{"compound": "KAs4O6Br", "space_group": "P6/mmm", "system": "Sn-for-As substitution, site fraction 1/12", "method": "optB86b-vdW", "remark": "doubtful: it includes the strain energy of another functional's geometry", "substitutional energy [eV]": 0.46}